Relaxed structures from a DFT study of these cases:
- a 2-atom Mg cluster on bare ZrN(100)
- a single Mg adatom on bare ZrN(100)
- a 3-atom Mg cluster on bare ZrN(100)
- a 4-atom Mg cluster on bare ZrN(100)
- a 5-atom Mg cluster on bare ZrN(100)
- a 6-atom Mg cluster on bare ZrN(100)

They can include metastable forms and reference structures, such as a clean host or a free molecule. Learned potentials proposed many of the starting structures, and made any amorphous part.

A slab (Mg4N52Zr52, net moment 0.7 μB), relaxed in r2SCAN+rVV10 with the first 52 atoms held:
108
Lattice="11.6696 0 0 0 11.6696 0 0 0 25.4" pbc="T T F"
N 0 0 2
Zr 2.244 0.449 2
N 4.488 0.898 2
Zr 6.732 1.346 2
N 8.977 1.795 2
Zr 11.221 2.244 2
N 1.795 2.693 2
Zr 4.04 3.142 2
N 6.284 3.591 2
Zr 8.528 4.04 2
N 10.772 4.488 2
Zr 1.346 4.937 2
N 3.591 5.386 2
Zr 5.835 5.835 2
N 8.079 6.284 2
Zr 10.323 6.732 2
N 0.898 7.181 2
Zr 3.142 7.63 2
N 5.386 8.079 2
Zr 7.63 8.528 2
N 9.874 8.977 2
Zr 0.449 9.425 2
N 2.693 9.874 2
Zr 4.937 10.323 2
N 7.181 10.772 2
Zr 9.425 11.221 2
Zr 0 0 4.289
N 2.244 0.449 4.289
Zr 4.488 0.898 4.289
N 6.732 1.346 4.289
Zr 8.977 1.795 4.289
N 11.221 2.244 4.289
Zr 1.795 2.693 4.289
N 4.04 3.142 4.289
Zr 6.284 3.591 4.289
N 8.528 4.04 4.289
Zr 10.772 4.488 4.289
N 1.346 4.937 4.289
Zr 3.591 5.386 4.289
N 5.835 5.835 4.289
Zr 8.079 6.284 4.289
N 10.323 6.732 4.289
Zr 0.898 7.181 4.289
N 3.142 7.63 4.289
Zr 5.386 8.079 4.289
N 7.63 8.528 4.289
Zr 9.874 8.977 4.289
N 0.449 9.425 4.289
Zr 2.693 9.874 4.289
N 4.937 10.323 4.289
Zr 7.181 10.772 4.289
N 9.425 11.221 4.289
Zr 2.251 0.435 6.569
Zr 6.73 1.339 6.57
N 8.973 1.8 6.61
Zr 11.221 2.244 6.573
N 1.799 2.688 6.61
Zr 4.042 3.149 6.57
Zr 8.521 4.053 6.569
N 10.777 4.492 6.61
Zr 1.361 4.944 6.569
Zr 5.835 5.834 6.624
Zr 10.316 6.735 6.57
Zr 3.141 7.63 6.624
N 5.386 8.079 6.589
Zr 7.631 8.528 6.624
Zr 0.456 9.423 6.57
Zr 4.937 10.324 6.624
Zr 9.412 11.213 6.569
N 11.665 11.666 6.61
N 4.49 0.897 6.654
N 6.282 3.591 6.654
N 3.593 5.387 6.65
N 8.078 6.286 6.65
N 0.898 7.183 6.654
N 9.873 8.975 6.654
N 2.694 9.872 6.65
N 7.179 10.771 6.65
Zr 11.658 0.014 8.776
Zr 8.991 1.807 8.776
Zr 1.781 2.681 8.776
Zr 10.784 4.474 8.776
N 5.835 5.84 8.84
N 3.146 7.63 8.84
Zr 5.386 8.079 8.811
N 7.625 8.528 8.84
N 4.937 10.318 8.841
N 2.22 0.463 8.878
Zr 4.475 0.924 8.853
N 6.748 1.369 8.887
N 11.221 2.244 8.924
N 4.024 3.12 8.887
Zr 6.297 3.564 8.853
N 8.552 4.026 8.878
N 1.333 4.913 8.878
Zr 3.565 5.344 8.898
Zr 8.121 6.258 8.898
N 10.345 6.717 8.887
Zr 0.871 7.168 8.853
Zr 9.901 8.99 8.853
N 0.427 9.441 8.887
Zr 2.651 9.9 8.898
Zr 7.207 10.813 8.898
N 9.439 11.245 8.878
Mg 5.821 5.936 11.04
Mg 3.244 7.643 11.04
Mg 7.528 8.514 11.04
Mg 4.951 10.221 11.041

A slab (Mg4N52Zr52, net moment 0.5 μB), relaxed in r2SCAN+rVV10 with the first 52 atoms held:
108
Lattice="11.6696 0 0 0 11.6696 0 0 0 25.4" pbc="T T F"
N 0 0 2
Zr 2.244 0.449 2
N 4.488 0.898 2
Zr 6.732 1.346 2
N 8.977 1.795 2
Zr 11.221 2.244 2
N 1.795 2.693 2
Zr 4.04 3.142 2
N 6.284 3.591 2
Zr 8.528 4.04 2
N 10.772 4.488 2
Zr 1.346 4.937 2
N 3.591 5.386 2
Zr 5.835 5.835 2
N 8.079 6.284 2
Zr 10.323 6.732 2
N 0.898 7.181 2
Zr 3.142 7.63 2
N 5.386 8.079 2
Zr 7.63 8.528 2
N 9.874 8.977 2
Zr 0.449 9.425 2
N 2.693 9.874 2
Zr 4.937 10.323 2
N 7.181 10.772 2
Zr 9.425 11.221 2
Zr 0 0 4.289
N 2.244 0.449 4.289
Zr 4.488 0.898 4.289
N 6.732 1.346 4.289
Zr 8.977 1.795 4.289
N 11.221 2.244 4.289
Zr 1.795 2.693 4.289
N 4.04 3.142 4.289
Zr 6.284 3.591 4.289
N 8.528 4.04 4.289
Zr 10.772 4.488 4.289
N 1.346 4.937 4.289
Zr 3.591 5.386 4.289
N 5.835 5.835 4.289
Zr 8.079 6.284 4.289
N 10.323 6.732 4.289
Zr 0.898 7.181 4.289
N 3.142 7.63 4.289
Zr 5.386 8.079 4.289
N 7.63 8.528 4.289
Zr 9.874 8.977 4.289
N 0.449 9.425 4.289
Zr 2.693 9.874 4.289
N 4.937 10.323 4.289
Zr 7.181 10.772 4.289
N 9.425 11.221 4.289
N 11.665 0 6.643
Zr 2.241 0.462 6.575
N 4.487 0.9 6.646
Zr 6.734 1.345 6.575
N 8.985 1.797 6.649
Zr 11.23 2.248 6.631
N 1.795 2.692 6.609
Zr 4.027 3.136 6.576
N 6.283 3.59 6.619
Zr 8.539 4.036 6.572
N 10.773 4.489 6.634
Zr 1.347 4.927 6.631
N 3.588 5.386 6.644
Zr 5.828 5.837 6.578
N 8.081 6.279 6.607
Zr 10.331 6.726 6.576
N 0.902 7.173 6.645
Zr 3.137 7.623 6.568
N 5.379 8.082 6.606
Zr 7.627 8.53 6.581
N 9.874 8.978 6.612
Zr 0.447 9.423 6.577
N 2.693 9.877 6.622
Zr 4.939 10.33 6.579
N 7.184 10.775 6.613
Zr 9.426 11.228 6.572
N 2.251 0.407 8.823
N 4.08 3.157 8.825
Zr 6.286 3.592 8.787
Zr 8.064 6.294 8.775
Zr 0.897 7.213 8.849
Zr 5.388 8.085 8.777
Zr 9.862 8.972 8.781
Zr 2.703 9.879 8.789
Zr 7.176 10.764 8.785
Zr 4.499 0.893 8.855
N 6.738 1.347 8.917
Zr 8.951 1.786 8.85
N 11.227 2.246 8.859
Zr 1.836 2.664 8.872
N 8.511 4.053 8.877
Zr 10.738 4.514 8.871
N 1.346 4.93 8.86
Zr 3.618 5.386 8.853
N 5.832 5.837 8.925
N 10.3 6.743 8.878
N 3.153 7.643 8.862
N 7.628 8.533 8.929
N 0.449 9.423 8.933
N 4.935 10.318 8.917
N 9.412 11.208 8.867
Zr 0.006 11.639 8.852
Mg 11.3 2.277 11.081
Mg 1.346 4.853 11.082
Mg 2.775 2.037 11.776
Mg 0.917 3.278 13.762

A slab (Mg4N52Zr52), relaxed in RPBE with the first 52 atoms held:
108
Lattice="11.6696 0 0 0 11.6696 0 0 0 25.4" pbc="T T F"
N 0 0 2
Zr 2.244 0.449 2
N 4.488 0.898 2
Zr 6.732 1.346 2
N 8.977 1.795 2
Zr 11.221 2.244 2
N 1.795 2.693 2
Zr 4.04 3.142 2
N 6.284 3.591 2
Zr 8.528 4.04 2
N 10.772 4.488 2
Zr 1.346 4.937 2
N 3.591 5.386 2
Zr 5.835 5.835 2
N 8.079 6.284 2
Zr 10.323 6.732 2
N 0.898 7.181 2
Zr 3.142 7.63 2
N 5.386 8.079 2
Zr 7.63 8.528 2
N 9.874 8.977 2
Zr 0.449 9.425 2
N 2.693 9.874 2
Zr 4.937 10.323 2
N 7.181 10.772 2
Zr 9.425 11.221 2
Zr 0 0 4.289
N 2.244 0.449 4.289
Zr 4.488 0.898 4.289
N 6.732 1.346 4.289
Zr 8.977 1.795 4.289
N 11.221 2.244 4.289
Zr 1.795 2.693 4.289
N 4.04 3.142 4.289
Zr 6.284 3.591 4.289
N 8.528 4.04 4.289
Zr 10.772 4.488 4.289
N 1.346 4.937 4.289
Zr 3.591 5.386 4.289
N 5.835 5.835 4.289
Zr 8.079 6.284 4.289
N 10.323 6.732 4.289
Zr 0.898 7.181 4.289
N 3.142 7.63 4.289
Zr 5.386 8.079 4.289
N 7.63 8.528 4.289
Zr 9.874 8.977 4.289
N 0.449 9.425 4.289
Zr 2.693 9.874 4.289
N 4.937 10.323 4.289
Zr 7.181 10.772 4.289
N 9.425 11.221 4.289
Zr 2.25 0.438 6.609
Zr 6.731 1.341 6.61
N 8.974 1.799 6.634
Zr 11.221 2.244 6.611
N 1.798 2.69 6.634
Zr 4.041 3.148 6.61
Zr 8.522 4.051 6.609
N 10.775 4.491 6.634
Zr 1.358 4.943 6.609
Zr 10.317 6.734 6.61
N 5.386 8.079 6.623
Zr 0.455 9.424 6.61
Zr 9.414 11.215 6.609
N 11.666 11.667 6.634
N 4.489 0.896 6.68
N 6.283 3.592 6.68
N 3.592 5.387 6.672
Zr 5.834 5.835 6.667
N 8.078 6.285 6.672
N 0.899 7.182 6.68
Zr 3.142 7.631 6.667
Zr 7.63 8.527 6.667
N 9.873 8.976 6.68
N 2.694 9.873 6.672
Zr 4.938 10.323 6.666
N 7.179 10.771 6.672
Zr 11.66 0.014 8.827
Zr 8.991 1.805 8.827
Zr 1.781 2.683 8.827
Zr 10.782 4.474 8.827
Zr 4.475 0.925 8.902
Zr 6.297 3.563 8.902
Zr 3.564 5.345 8.945
N 5.835 5.836 8.923
Zr 8.12 6.257 8.945
Zr 0.87 7.168 8.902
N 3.143 7.629 8.922
Zr 5.386 8.079 8.864
N 7.629 8.528 8.923
Zr 9.902 8.99 8.902
Zr 2.652 9.901 8.945
N 4.937 10.322 8.922
Zr 7.208 10.812 8.945
N 2.222 0.463 8.964
N 6.747 1.366 8.976
N 11.221 2.244 9
N 4.025 3.122 8.976
N 8.55 4.025 8.964
N 1.332 4.915 8.964
N 10.343 6.718 8.976
N 0.429 9.44 8.976
N 9.44 11.243 8.964
Mg 5.822 5.934 11.166
Mg 3.242 7.644 11.165
Mg 7.531 8.517 11.165
Mg 4.949 10.224 11.165

A slab (Mg4N52Zr52), relaxed in PBEsol with the first 52 atoms held:
108
Lattice="11.6696 0 0 0 11.6696 0 0 0 25.4" pbc="T T F"
N 0 0 2
Zr 2.244 0.449 2
N 4.488 0.898 2
Zr 6.732 1.346 2
N 8.977 1.795 2
Zr 11.221 2.244 2
N 1.795 2.693 2
Zr 4.04 3.142 2
N 6.284 3.591 2
Zr 8.528 4.04 2
N 10.772 4.488 2
Zr 1.346 4.937 2
N 3.591 5.386 2
Zr 5.835 5.835 2
N 8.079 6.284 2
Zr 10.323 6.732 2
N 0.898 7.181 2
Zr 3.142 7.63 2
N 5.386 8.079 2
Zr 7.63 8.528 2
N 9.874 8.977 2
Zr 0.449 9.425 2
N 2.693 9.874 2
Zr 4.937 10.323 2
N 7.181 10.772 2
Zr 9.425 11.221 2
Zr 0 0 4.289
N 2.244 0.449 4.289
Zr 4.488 0.898 4.289
N 6.732 1.346 4.289
Zr 8.977 1.795 4.289
N 11.221 2.244 4.289
Zr 1.795 2.693 4.289
N 4.04 3.142 4.289
Zr 6.284 3.591 4.289
N 8.528 4.04 4.289
Zr 10.772 4.488 4.289
N 1.346 4.937 4.289
Zr 3.591 5.386 4.289
N 5.835 5.835 4.289
Zr 8.079 6.284 4.289
N 10.323 6.732 4.289
Zr 0.898 7.181 4.289
N 3.142 7.63 4.289
Zr 5.386 8.079 4.289
N 7.63 8.528 4.289
Zr 9.874 8.977 4.289
N 0.449 9.425 4.289
Zr 2.693 9.874 4.289
N 4.937 10.323 4.289
Zr 7.181 10.772 4.289
N 9.425 11.221 4.289
Zr 2.25 0.438 6.549
Zr 6.732 1.339 6.549
Zr 11.221 2.244 6.549
Zr 4.04 3.149 6.549
Zr 8.522 4.05 6.549
Zr 1.357 4.943 6.549
Zr 10.316 6.733 6.549
Zr 0.456 9.425 6.549
Zr 9.415 11.215 6.549
N 4.49 0.898 6.613
N 8.975 1.799 6.578
N 1.797 2.689 6.578
N 6.282 3.59 6.613
N 10.775 4.49 6.578
N 3.592 5.387 6.609
Zr 5.834 5.835 6.598
N 8.078 6.285 6.609
N 0.897 7.183 6.613
Zr 3.142 7.631 6.598
N 5.386 8.079 6.557
Zr 7.63 8.527 6.598
N 9.875 8.975 6.613
N 2.694 9.873 6.609
Zr 4.938 10.323 6.598
N 7.18 10.771 6.609
N 11.666 11.668 6.578
Zr 11.66 0.012 8.729
Zr 8.989 1.805 8.729
Zr 1.783 2.683 8.729
Zr 10.781 4.476 8.729
Zr 5.386 8.079 8.746
N 2.222 0.464 8.85
Zr 4.475 0.927 8.784
Zr 6.297 3.561 8.784
N 8.55 4.025 8.85
N 1.332 4.915 8.85
Zr 3.564 5.345 8.822
N 5.835 5.834 8.82
Zr 8.12 6.257 8.822
Zr 0.868 7.168 8.784
N 3.141 7.63 8.82
N 7.631 8.528 8.82
Zr 9.904 8.99 8.784
Zr 2.652 9.901 8.822
N 4.936 10.324 8.82
Zr 7.208 10.813 8.822
N 9.44 11.243 8.85
N 6.747 1.367 8.857
N 11.221 2.244 8.876
N 4.025 3.121 8.857
N 10.344 6.718 8.857
N 0.428 9.44 8.857
Mg 5.816 5.956 10.995
Mg 3.263 7.649 10.995
Mg 7.509 8.509 10.996
Mg 4.956 10.202 10.995

A slab (Mg4N52Zr52), relaxed in RPBE with the first 52 atoms held:
108
Lattice="11.6696 0 0 0 11.6696 0 0 0 25.4" pbc="T T F"
N 0 0 2
Zr 2.244 0.449 2
N 4.488 0.898 2
Zr 6.732 1.346 2
N 8.977 1.795 2
Zr 11.221 2.244 2
N 1.795 2.693 2
Zr 4.04 3.142 2
N 6.284 3.591 2
Zr 8.528 4.04 2
N 10.772 4.488 2
Zr 1.346 4.937 2
N 3.591 5.386 2
Zr 5.835 5.835 2
N 8.079 6.284 2
Zr 10.323 6.732 2
N 0.898 7.181 2
Zr 3.142 7.63 2
N 5.386 8.079 2
Zr 7.63 8.528 2
N 9.874 8.977 2
Zr 0.449 9.425 2
N 2.693 9.874 2
Zr 4.937 10.323 2
N 7.181 10.772 2
Zr 9.425 11.221 2
Zr 0 0 4.289
N 2.244 0.449 4.289
Zr 4.488 0.898 4.289
N 6.732 1.346 4.289
Zr 8.977 1.795 4.289
N 11.221 2.244 4.289
Zr 1.795 2.693 4.289
N 4.04 3.142 4.289
Zr 6.284 3.591 4.289
N 8.528 4.04 4.289
Zr 10.772 4.488 4.289
N 1.346 4.937 4.289
Zr 3.591 5.386 4.289
N 5.835 5.835 4.289
Zr 8.079 6.284 4.289
N 10.323 6.732 4.289
Zr 0.898 7.181 4.289
N 3.142 7.63 4.289
Zr 5.386 8.079 4.289
N 7.63 8.528 4.289
Zr 9.874 8.977 4.289
N 0.449 9.425 4.289
Zr 2.693 9.874 4.289
N 4.937 10.323 4.289
Zr 7.181 10.772 4.289
N 9.425 11.221 4.289
Zr 2.24 0.461 6.621
Zr 6.733 1.346 6.615
N 1.794 2.693 6.642
Zr 4.027 3.137 6.621
N 6.283 3.59 6.644
Zr 8.538 4.037 6.614
Zr 5.829 5.837 6.618
N 8.08 6.282 6.633
Zr 10.329 6.726 6.618
Zr 3.138 7.625 6.61
N 5.381 8.08 6.634
Zr 7.628 8.53 6.62
N 9.874 8.976 6.639
Zr 0.447 9.425 6.617
N 2.693 9.877 6.646
Zr 4.939 10.328 6.62
N 7.184 10.775 6.64
Zr 9.426 11.226 6.615
N 11.666 0.002 6.669
N 4.487 0.9 6.666
N 8.984 1.797 6.675
Zr 11.231 2.248 6.675
N 10.774 4.488 6.663
Zr 1.347 4.927 6.676
N 3.587 5.387 6.671
N 0.9 7.174 6.672
Zr 6.287 3.592 8.838
Zr 8.065 6.293 8.829
Zr 5.389 8.085 8.832
Zr 9.861 8.973 8.835
Zr 2.703 9.879 8.839
Zr 7.176 10.763 8.84
N 2.251 0.413 8.922
Zr 4.501 0.891 8.896
Zr 8.948 1.785 8.899
N 11.224 2.244 8.943
Zr 1.833 2.666 8.935
N 4.075 3.154 8.923
Zr 10.738 4.514 8.923
N 1.347 4.934 8.944
Zr 3.619 5.389 8.903
Zr 0.897 7.215 8.9
Zr 0.004 11.638 8.902
N 6.736 1.346 9.004
N 8.513 4.051 8.967
N 5.834 5.838 9.003
N 10.303 6.744 8.967
N 3.151 7.642 8.953
N 7.628 8.532 9.002
N 0.449 9.423 9.014
N 4.936 10.318 9
N 9.412 11.208 8.957
Mg 11.278 2.275 11.217
Mg 1.34 4.871 11.218
Mg 2.752 2.044 11.934
Mg 0.876 3.306 13.959

A slab (Mg4N52Zr52), relaxed in PBEsol with the first 52 atoms held:
108
Lattice="11.6696 0 0 0 11.6696 0 0 0 25.4" pbc="T T F"
N 0 0 2
Zr 2.244 0.449 2
N 4.488 0.898 2
Zr 6.732 1.346 2
N 8.977 1.795 2
Zr 11.221 2.244 2
N 1.795 2.693 2
Zr 4.04 3.142 2
N 6.284 3.591 2
Zr 8.528 4.04 2
N 10.772 4.488 2
Zr 1.346 4.937 2
N 3.591 5.386 2
Zr 5.835 5.835 2
N 8.079 6.284 2
Zr 10.323 6.732 2
N 0.898 7.181 2
Zr 3.142 7.63 2
N 5.386 8.079 2
Zr 7.63 8.528 2
N 9.874 8.977 2
Zr 0.449 9.425 2
N 2.693 9.874 2
Zr 4.937 10.323 2
N 7.181 10.772 2
Zr 9.425 11.221 2
Zr 0 0 4.289
N 2.244 0.449 4.289
Zr 4.488 0.898 4.289
N 6.732 1.346 4.289
Zr 8.977 1.795 4.289
N 11.221 2.244 4.289
Zr 1.795 2.693 4.289
N 4.04 3.142 4.289
Zr 6.284 3.591 4.289
N 8.528 4.04 4.289
Zr 10.772 4.488 4.289
N 1.346 4.937 4.289
Zr 3.591 5.386 4.289
N 5.835 5.835 4.289
Zr 8.079 6.284 4.289
N 10.323 6.732 4.289
Zr 0.898 7.181 4.289
N 3.142 7.63 4.289
Zr 5.386 8.079 4.289
N 7.63 8.528 4.289
Zr 9.874 8.977 4.289
N 0.449 9.425 4.289
Zr 2.693 9.874 4.289
N 4.937 10.323 4.289
Zr 7.181 10.772 4.289
N 9.425 11.221 4.289
Zr 3.138 7.624 6.549
N 11.666 0 6.607
Zr 2.24 0.462 6.559
N 4.487 0.899 6.606
Zr 6.733 1.345 6.551
N 8.983 1.797 6.612
Zr 11.23 2.249 6.605
N 1.794 2.693 6.575
Zr 4.027 3.136 6.559
N 6.283 3.59 6.588
Zr 8.538 4.037 6.552
N 10.773 4.49 6.6
Zr 1.347 4.928 6.605
N 3.59 5.386 6.608
Zr 5.83 5.837 6.554
N 8.081 6.281 6.579
Zr 10.331 6.727 6.556
N 0.901 7.175 6.609
N 5.381 8.08 6.579
Zr 7.628 8.529 6.556
N 9.874 8.977 6.583
Zr 0.447 9.424 6.553
N 2.693 9.876 6.591
Zr 4.94 10.328 6.555
N 7.184 10.774 6.584
Zr 9.426 11.227 6.553
Zr 6.286 3.592 8.738
Zr 8.067 6.293 8.729
Zr 5.388 8.084 8.73
Zr 9.862 8.972 8.733
Zr 2.703 9.879 8.74
Zr 7.177 10.764 8.737
N 2.252 0.41 8.816
Zr 4.499 0.892 8.786
Zr 8.949 1.785 8.787
N 11.223 2.243 8.831
Zr 1.831 2.667 8.805
N 4.077 3.155 8.817
Zr 10.739 4.514 8.806
N 1.347 4.935 8.832
Zr 3.62 5.387 8.791
Zr 0.897 7.214 8.787
N 3.153 7.643 8.841
N 9.412 11.207 8.844
Zr 0.006 11.639 8.79
N 6.737 1.345 8.88
N 8.511 4.051 8.852
N 5.835 5.838 8.88
N 10.302 6.744 8.854
N 7.628 8.532 8.881
N 0.449 9.423 8.888
N 4.937 10.317 8.877
Mg 11.295 2.278 11.037
Mg 1.343 4.855 11.038
Mg 2.756 2.044 11.695
Mg 0.924 3.274 13.712

A slab (Mg5N52Zr52, net moment 0.6 μB), relaxed in r2SCAN+rVV10 with the first 52 atoms held:
109
Lattice="11.6696 0 0 0 11.6696 0 0 0 25.4" pbc="T T F"
N 0 0 2
Zr 2.244 0.449 2
N 4.488 0.898 2
Zr 6.732 1.346 2
N 8.977 1.795 2
Zr 11.221 2.244 2
N 1.795 2.693 2
Zr 4.04 3.142 2
N 6.284 3.591 2
Zr 8.528 4.04 2
N 10.772 4.488 2
Zr 1.346 4.937 2
N 3.591 5.386 2
Zr 5.835 5.835 2
N 8.079 6.284 2
Zr 10.323 6.732 2
N 0.898 7.181 2
Zr 3.142 7.63 2
N 5.386 8.079 2
Zr 7.63 8.528 2
N 9.874 8.977 2
Zr 0.449 9.425 2
N 2.693 9.874 2
Zr 4.937 10.323 2
N 7.181 10.772 2
Zr 9.425 11.221 2
Zr 0 0 4.289
N 2.244 0.449 4.289
Zr 4.488 0.898 4.289
N 6.732 1.346 4.289
Zr 8.977 1.795 4.289
N 11.221 2.244 4.289
Zr 1.795 2.693 4.289
N 4.04 3.142 4.289
Zr 6.284 3.591 4.289
N 8.528 4.04 4.289
Zr 10.772 4.488 4.289
N 1.346 4.937 4.289
Zr 3.591 5.386 4.289
N 5.835 5.835 4.289
Zr 8.079 6.284 4.289
N 10.323 6.732 4.289
Zr 0.898 7.181 4.289
N 3.142 7.63 4.289
Zr 5.386 8.079 4.289
N 7.63 8.528 4.289
Zr 9.874 8.977 4.289
N 0.449 9.425 4.289
Zr 2.693 9.874 4.289
N 4.937 10.323 4.289
Zr 7.181 10.772 4.289
N 9.425 11.221 4.289
N 0 0 6.606
Zr 2.247 0.451 6.614
N 4.488 0.896 6.63
Zr 6.737 1.337 6.573
N 8.98 1.794 6.647
Zr 11.222 2.243 6.624
N 1.791 2.69 6.647
Zr 4.03 3.135 6.569
N 6.285 3.588 6.611
Zr 8.54 4.029 6.565
N 10.774 4.483 6.65
Zr 1.341 4.93 6.569
N 3.588 5.392 6.614
Zr 5.835 5.844 6.567
N 8.082 6.285 6.619
Zr 10.327 6.734 6.568
N 0.897 7.182 6.645
Zr 3.137 7.643 6.565
N 5.386 8.085 6.646
Zr 7.632 8.542 6.565
N 9.873 8.976 6.643
Zr 0.448 9.425 6.622
N 2.692 9.874 6.63
Zr 4.943 10.328 6.642
N 7.181 10.772 6.638
Zr 9.411 11.219 6.63
N 2.255 0.452 8.827
Zr 6.28 3.611 8.773
Zr 3.599 5.394 8.778
Zr 8.072 6.274 8.778
Zr 0.903 7.147 8.845
Zr 5.395 8.049 8.845
N 7.633 8.498 8.839
Zr 11.668 11.664 8.844
Zr 4.515 0.948 8.859
N 6.729 1.391 8.853
Zr 8.944 1.821 8.891
N 11.231 2.237 8.854
Zr 1.82 2.737 8.885
N 4.052 3.169 8.888
N 8.51 4.054 8.874
Zr 10.762 4.511 8.853
N 1.36 4.956 8.89
N 5.836 5.842 8.924
N 10.306 6.709 8.887
N 3.15 7.603 8.852
Zr 9.855 8.936 8.879
N 0.445 9.416 8.855
Zr 2.704 9.842 8.874
N 4.922 10.326 8.896
Zr 7.172 10.766 8.882
N 9.418 11.216 8.862
Mg 2.25 0.426 11.045
Mg 11.243 2.124 11.067
Mg 0.401 9.518 11.061
Mg 4.958 10.476 11.095
Mg 9.431 11.222 11.078

A slab (Mg5N52Zr52, net moment 0.8 μB), relaxed in r2SCAN+rVV10 with the first 52 atoms held:
109
Lattice="11.6696 0 0 0 11.6696 0 0 0 25.4" pbc="T T F"
N 0 0 2
Zr 2.244 0.449 2
N 4.488 0.898 2
Zr 6.732 1.346 2
N 8.977 1.795 2
Zr 11.221 2.244 2
N 1.795 2.693 2
Zr 4.04 3.142 2
N 6.284 3.591 2
Zr 8.528 4.04 2
N 10.772 4.488 2
Zr 1.346 4.937 2
N 3.591 5.386 2
Zr 5.835 5.835 2
N 8.079 6.284 2
Zr 10.323 6.732 2
N 0.898 7.181 2
Zr 3.142 7.63 2
N 5.386 8.079 2
Zr 7.63 8.528 2
N 9.874 8.977 2
Zr 0.449 9.425 2
N 2.693 9.874 2
Zr 4.937 10.323 2
N 7.181 10.772 2
Zr 9.425 11.221 2
Zr 0 0 4.289
N 2.244 0.449 4.289
Zr 4.488 0.898 4.289
N 6.732 1.346 4.289
Zr 8.977 1.795 4.289
N 11.221 2.244 4.289
Zr 1.795 2.693 4.289
N 4.04 3.142 4.289
Zr 6.284 3.591 4.289
N 8.528 4.04 4.289
Zr 10.772 4.488 4.289
N 1.346 4.937 4.289
Zr 3.591 5.386 4.289
N 5.835 5.835 4.289
Zr 8.079 6.284 4.289
N 10.323 6.732 4.289
Zr 0.898 7.181 4.289
N 3.142 7.63 4.289
Zr 5.386 8.079 4.289
N 7.63 8.528 4.289
Zr 9.874 8.977 4.289
N 0.449 9.425 4.289
Zr 2.693 9.874 4.289
N 4.937 10.323 4.289
Zr 7.181 10.772 4.289
N 9.425 11.221 4.289
N 0 0.002 6.647
Zr 2.239 0.452 6.57
Zr 6.735 1.348 6.62
N 8.977 1.795 6.59
Zr 11.218 2.243 6.62
Zr 4.045 3.139 6.57
N 6.284 3.589 6.647
Zr 8.529 4.037 6.62
N 10.77 4.488 6.647
Zr 1.335 4.93 6.569
N 3.587 5.381 6.612
Zr 5.842 5.823 6.569
Zr 10.32 6.727 6.57
N 0.893 7.185 6.612
Zr 3.142 7.63 6.574
N 5.391 8.076 6.612
Zr 7.633 8.534 6.57
Zr 0.441 9.437 6.569
N 2.696 9.879 6.612
Zr 4.949 10.331 6.569
N 7.183 10.772 6.647
Zr 9.424 11.223 6.62
N 4.49 0.899 6.651
N 1.793 2.691 6.651
N 8.081 6.282 6.651
N 9.873 8.979 6.651
N 6.728 1.344 8.846
Zr 8.977 1.795 8.829
N 11.225 2.247 8.846
N 8.525 4.044 8.846
Zr 3.581 5.399 8.777
Zr 0.911 7.191 8.777
Zr 5.373 8.07 8.777
Zr 2.702 9.861 8.777
N 9.428 11.216 8.847
N 2.264 0.435 8.886
Zr 4.465 0.885 8.852
Zr 1.819 2.705 8.852
N 4.02 3.156 8.886
Zr 6.249 3.612 8.888
Zr 10.793 4.523 8.888
N 1.359 4.959 8.877
N 5.813 5.847 8.877
Zr 8.067 6.307 8.852
N 10.337 6.752 8.886
N 3.142 7.63 8.924
N 7.616 8.508 8.886
Zr 9.887 8.953 8.852
N 0.471 9.413 8.877
N 4.925 10.302 8.877
Zr 7.16 10.737 8.888
Zr 0.035 11.648 8.888
Mg 6.842 1.362 11.083
Mg 11.111 2.228 11.083
Mg 8.543 3.929 11.083
Mg 9.409 11.331 11.083
Mg 8.976 1.796 13.38
